DFT results

[RPBE on rescaled r²SCAN geometries] IrAl (#221), S at an interstitial site (S_i), p(H2S) = p(H2) = 1 bar, assuming no compound formation (remark: not checked against measurements; the real crystal is probably full of vacancies, unlike this ideal one; the small cell strains the interstitial, raising its energy): log₁₀ ceq (dissolved S atoms per host atom, T = 100 °C) = -89.0, log₁₀ ceq (dissolved S atoms per host atom, T = 400 °C) = -50.3, log₁₀ ceq (dissolved S atoms per host atom, T = 800 °C) = -32.2
[rev-vdW-DF2] the reaction SiBrN(CH3)2* → SiN(CH3)2* + Br* on Si-terminated NbSi2(10-12) (remark: this method missed its lab check): Ea from the adsorbed reactant = 0.60 eV
[DFT-r2SCAN] N_O defect in a-In-Zn-O (In/Zn = 1/2), in place of an O atom that was bonded to Zn at 1.95 and 1.98 Å and In at 2.17 and 2.28 Å, Fermi level at the bottom of the conduction band, with 1/2 N2 and 1/2 O2 as references (remark: a learned potential made the glass; not checked against measurements, and a related check on crystals missed; a single hole may be bound too weakly; one site in one model): defect formation energy, q = 0 = 4.61 eV
[r²SCAN+rVV10] initially bare rutile TiO2(110), after replacing 2.6 O per nm² by 2 F each, 1.15 nm² cell (remark: from a provisional projection; sensitive to the slab's thickness): F-Ti ICOHP (avg.), added F attached to 2 Ti = -3.27 eV, ICOBI-derived mean bond order of F–Ti bonds formed by added F having 2 Ti in the first coordination shell = 0.39
[rev-vdW-DF2] cyclo[C(CH2CH3)(SiH)CHCHCHCH]* -> cyclo[C(CH2CH3)(Si)CHCHCHCH]* + H* on Si-terminated CoSi2(111) (remark: not checked against measurements): reaction energy with each species adsorbed separately = -0.20 eV
[r²SCAN+rVV10] Pca2₁ ZrO2 with 6.25% Y on cation sites, compensated by vacancies on 1.56% of O sites, (001) growth plane, +1% biaxial strain, disorder represented by a single quasi-random Zr30Y2O63 supercell: mean Born effective charge on Y atoms = 3.98 e, mean Born effective charge on Zr atoms = 5.34 e, mean Born effective charge on O atoms = -2.67 e
[r²SCAN+rVV10] clean Si0.25Ge0.75(001)-2×1, band of the umbrella of SiH3 bonded to Si (one mode per cell) at the reacting site after the step Si2H6(g) → Si2H5* + H* (at the two atoms of one dimer (bare Si and bare Si)), simulation cell of 2.5 nm² (remark: the product may have lower forms): harmonic frequency = 829 cm-1, harmonic freq. (deuterated, H → D) = 622 cm-1
[HISS] interstitial O in amorphous In-Ga-Zn oxide (In:Ga:Zn = 1:1:2), at a site where it rests at charge 0 as a peroxide ion, with O bonded to Ga at 1.96 Å, Zn at 2.06 Å, and O bonded to Ga at 1.88 Å, Zn at 1.93 Å, Fermi level at the conduction band minimum, against ½O2 (remark: a learned potential made the glass; not checked against measurements, and a related check on crystals missed; one site in one model): defect formation energy, q = 0 = 1.04 eV, defect formation energy, q = -2 = -2.61 eV